monoclinic CaSn4Se3S2 (Cm) by DFT (r2SCAN) -> average distance from the Sn site to its 6 nearest neighbors 2.993 Å
CuPd2Al4 (Cmmm) by hybrid DFT (HSE06) -> theoretical energy gap 0.0 eV
AgAl4 (R-3m), +2% uniaxial strain along [11-20] by DFT (r2SCAN) -> min. optical phonon freq. at Γ (imag. as negative) 74.86 cm^-1
tetragonal LaPdGeP (P4/nmm) by MACE-MPA-0 (machine-learned potential) -> min. optical phonon freq. at Γ (imag. as negative) 58.41 cm^-1
tetragonal MnPd2Pt (P4/mmm) by revTPSS -> formation energy per atom -0.3 eV per atom
CdCu2ZnO4 (P-42m) by DFT (r2SCAN) -> volume 12 Å^3/atom
tetragonal Au2ZnSnTe4 (I-4) by DFT-LDA -> formation energy per atom -0.1 eV per atom
LaAuSe2 (Pnnm), -4.5% biaxial strain in the (010) plane, other dimensions held by MN15 -> theoretical lowest direct band-gap energy E_dir 3.405 eV